Within PBEsol against the same structure, monoclinic Ba(OH)2 (barium hydroxide) in C2, No. 5 (compare: structure) is found to have a relative energy ΔE_PBEsol referenced to the lower-energy structure reported for the trial of 24 meV/atom.